Formula, Symmetry, Case, Method, Remark, Result
alpha-gallium sesquioxide, #167, "ion: Cu, by: interstitial, directions: 1", "a search for hops corrected in HSE06 (with a learned potential, which alone relaxed some or all structures)", -, HSE06 migration barrier of interstitial Cu along the lowest-energy path 1.89 eV
monoclinic rubidium iridium gold antimonide (Rb6IrAu5Sb4), #10, -, r²SCAN+rVV10, -, density 7.05 g cm⁻³; E_hull (compound itself excluded from the hull) 121 meV/atom; cohesive energy per atom 3.05 eV atom⁻¹
monoclinic nickel manganese aluminum oxide (NiMnAl4O9), #9, -, r²SCAN+U, the magnetic order is undecided, maximum magnetic moment on an individual atom 2.60 μ_B; magnetization 0.09 T; energy gain of the FM state over the most stable alternative spin configuration -22 meV per magnetic atom
Li2Sr2Sn2Te5, P-3m1, -, evGW0, -, calculated bandgap 1.47 eV
CaMnCrO4, Pc, "ion: Ca, by: vacancy, directions: 1", "a search for hops corrected in HSE06 (with a learned potential, which alone relaxed some or all structures)", here with no correction for the supercell's size, "activation energy for calcium migration by the vacancy mechanism along the most favourable path, calculated with HSE06 0.64 eV"
Ba8V15ReO40(SeO3)8, Pm, -, r²SCAN, -, formation energy from the elements -2.29 eV atom⁻¹
orthorhombic Hf2O9As2, #64, -, r²SCAN, -, net spin moment 0.00 μ_B/atom
cubic Co24Ni5 intermetallic, #217, point defect H_i, r²SCAN, -, E_bind (single H interstitial) -0.34 eV; volume occupied by a single inserted H atom 2.7 Å^3
tetragonal rubidium barium oxide (RbBa4O4), #87, -, r²SCAN, -, density 5.15 g cm⁻³; E_hull (compound itself excluded from the hull) 110 meV/atom; cohesive energy per atom 4.59 eV atom⁻¹; N(E_F) 0.07 per eV per atom
Pu2C3-type diyttrium tricarbide (110) surface, -, -, r²SCAN, "on the first side of (110), next to Y", r2SCAN activation energy for dissociation of adsorbed H2 0.04 eV; r2SCAN dissociative adsorption energy of H2 (adjacent fragments) -0.69 eV; E_TS for H2 dissociation in r2SCAN -0.15 eV
cubic Np4CN3, #221, -, r²SCAN, -, average volume per atom 15.6 A^3/atom
rhombohedral Sc4CsO2N3, #166, -, r²SCAN+rVV10, -, K_0 158 GPa